Calculated properties

DFT (r2SCAN) run on In2Hf2C (R-3m) finished: interband imaginary permittivity ε″ at 3 eV = 14, interband imaginary permittivity ε″ at 5 eV = 8.4
DFT (r2SCAN) run on Nb6Sr7O21 (R-3) finished: interband imaginary permittivity ε″ at 0.5 eV = 1.3, interband imaginary permittivity ε″ at 0.75 eV = 26, interband imaginary permittivity ε″ at 1 eV = 2.1, interband imaginary permittivity ε″ at 1.25 eV = 0.20, interband imaginary permittivity ε″ at 1.5 eV = 0.11, interband imaginary permittivity ε″ at 2 eV = 0.07
DFT (r2SCAN) run on CuY3 (Immm) finished: interband imaginary permittivity ε″ at 0.5 eV = 72, interband imaginary permittivity ε″ at 0.75 eV = 50, interband imaginary permittivity ε″ at 1 eV = 25, interband imaginary permittivity ε″ at 1.25 eV = 15, interband imaginary permittivity ε″ at 1.5 eV = 13, interband imaginary permittivity ε″ at 2 eV = 14
DFT (r2SCAN) run on RuAcLa3 (C2/m) finished: interband imaginary permittivity ε″ at 0.5 eV = 79, interband imaginary permittivity ε″ at 0.75 eV = 53, interband imaginary permittivity ε″ at 1 eV = 41, interband imaginary permittivity ε″ at 1.25 eV = 32, interband imaginary permittivity ε″ at 1.5 eV = 25, interband imaginary permittivity ε″ at 2 eV = 21
DFT (r2SCAN) run on Rh3HfSc2 (P4/mmm) finished: interband imaginary permittivity ε″ at 3 eV = 7.2, interband imaginary permittivity ε″ at 5 eV = 14
DFT (r2SCAN) run on Pt3BaGeP (Cmcm) finished: interband imaginary permittivity ε″ at 0.5 eV = 20, interband imaginary permittivity ε″ at 0.75 eV = 12, interband imaginary permittivity ε″ at 1 eV = 10, interband imaginary permittivity ε″ at 1.25 eV = 16, interband imaginary permittivity ε″ at 1.5 eV = 17, interband imaginary permittivity ε″ at 2 eV = 15
DFT (r2SCAN) run on ZnNb5 (P4/mmm) finished: interband imaginary permittivity ε″ at 3 eV = 18, interband imaginary permittivity ε″ at 5 eV = 15
DFT (r2SCAN) run on PbO2 (Pnma) finished: interband imaginary permittivity ε″ at 3 eV = 4.1, interband imaginary permittivity ε″ at 5 eV = 3.0
r²SCAN+rVV10 run on Y5Sb4S (I4/m) finished: interband imaginary permittivity ε″ at 0.5 eV = 3.2, interband imaginary permittivity ε″ at 0.75 eV = 1.4, interband imaginary permittivity ε″ at 1 eV = 1.6, interband imaginary permittivity ε″ at 1.25 eV = 5.8, interband imaginary permittivity ε″ at 1.5 eV = 7.2, interband imaginary permittivity ε″ at 2 eV = 9.8
DFT (r2SCAN) run on WC-type VN (P-6m2) finished: interband imaginary permittivity ε″ at 3 eV = 26, interband imaginary permittivity ε″ at 5 eV = 12
DFT (r2SCAN) run on In4Au3MgBa2 (P-4m2) finished: interband imaginary permittivity ε″ at 3 eV = 9.5, interband imaginary permittivity ε″ at 5 eV = 5.2
DFT (r2SCAN) run on Ga9Ru5Ca2 (I4/mmm) finished: interband imaginary permittivity ε″ at 3 eV = 13, interband imaginary permittivity ε″ at 5 eV = 10